First-principles data

compound, symmetry, case, functional, result
TiGeO4, Cmmm, -, HSE06 hybrid DFT, E_form -2.4 eV/atom
Ga2MgSiN4, Pmn21, "element: N, site: N2", BSE on r2SCAN, redshift of the first nitrogen K-edge peak from the conduction band onset by the Bethe-Salpeter equation -1.1 eV; linear dichroism in N K-edge XAS 3.63 Mb